Simulation summary

At the HSE level, monoclinic HfS$_3$ (P2$_1$/m, monoclinic) shows a calculated widest gap near the Fermi level of 1.979 eV and a calculated gap between filled and empty levels of 1.979 eV. In experiments on HfS3 (P21/m), the optical gap is 2.8 eV (ZrSe3 type, optical absorption).
At the HSE level, Eu substituting for La in Ba2LaTaO6 (R-3) (1 in 4) (remark: doubtful) shows a calculated widest gap near the Fermi level of 3.647 eV.
At the HSE level, tetragonal Ag$_2$CdGeS$_4$ (I$\bar{4}$2m, tetragonal) shows a calculated widest gap near the Fermi level of 1.685 eV and a calculated gap between filled and empty levels of 1.685 eV. Experiment gives Ag2CdGeS4 (orthorhombic, Pna2_1, Pna21) a band gap of 2.32 eV.
According to HSE, a neutral As monovacancy (site 7 of 7) in monoclinic ordered In$_{0.125}$Al$_{0.875}$As$_{0.875}$Sb$_{0.125}$ (Cm, monoclinic) (48-atom simulation cell) has a calculated widest gap near the Fermi level of 0.718 eV and a calculated gap between filled and empty levels of 0.000 eV.